First-principles data

compound & system & theory & remark & mean absolute ⁶⁷Zn quadrupolar coupling constant C_Q over 4 sites where that atom is Zn [MHz] & ⁶⁷Zn C_Q magnitude (min of 4 Zn sites) [MHz] & largest absolute ⁶⁷Zn NQCC (C_Q) of 4 sites with Zn in that position [MHz] & ⁶⁷Zn NQCC (C_Q) magnitude scatter (1σ, N = 4 Zn sites) [MHz] & mean absolute ⁷¹Ga NQCC (C_Q) across 18 sites where that atom is Ga [MHz] & min abs(C_Q) of ⁷¹Ga for 18 sites with Ga as that atom [MHz] \\
\hline
a-InGaZnO (In:Ga:Zn = 1:2:1) & nearest metal to an H on metal at an O vacancy holding one H (charge +1) & HSE06 on r2SCAN geometries & such values missed their lab check; a learned potential made the glass; some sites include a lasting rearrangement of the glass & 21.3 & 13.3 & 34.7 & 9.3 & 21.5 & 4.0 \\